| Formula | Case | Theory | Remark | Result |
|---|---|---|---|---|
| the reaction C2* → 2 C* on Mo(111) | - | r2SCAN+rVV10//rev-vdW-DF2 | not checked against measurements | reaction energy E_rxn, non-interacting separate adsorbates 0.82 eV |
| clean ruthenium (0001) surface | reaction HfCl4 → HfCl4* (between the inhibitors) at a full inhibitor layer of butanal (bound by butanal → C4H7O* + ½ H2; 3.8 per nm²), slab cell with a surface area of 1.57 nm² | optB88-vdW//r2SCAN+rVV10 | not checked against measurements; the inhibitors move aside, over an unknown barrier | energy of the adsorbed products relative to the separated reactants -2.59 eV |
| decomposition of surface-bound CCHCHCCCHO to surface-bound CCHCHCCCO and hydrogen adatom on Rh(211) | - | rev-vdW-DF2 | not checked against measurements | reaction energy E_rxn, non-interacting separate adsorbates 0.04 eV |
| amorphous SiO2 with 4.1 OH per nm² | reaction O-H* + HBpin → O-B(pin)* + H2 (HBpin = pinacolborane), 1.45 nm² cell | HSE06-D3(BJ)//r2SCAN+rVV10 | not checked against measurements; one patch of a glass that a learned potential made; the slab has a lower form | energy of the adsorbed products relative to the separated reactants -0.94 eV; overall reaction energy, separated reactants to separated products -0.86 eV; byproduct desorption energy, E_des 0.09 eV |
| surface reaction cyclo[CH(O)CHCHCHCH](ads) → Cp(ads) + O(ads) on Ir(211) | - | RPBE//rev-vdW-DF2 | not checked against measurements | reaction energy E_rxn, non-interacting separate adsorbates -0.90 eV |
| reaction Ti(CH3)2(Cp)* → Ti(CH3)(Cp)* + CH3* on Si-terminated C49-TiSi2(021) (axes a < c < b) | - | rev-vdW-DF2 | this method puts whole depositions too far uphill | reaction energy E_rxn, non-interacting separate adsorbates -1.31 eV |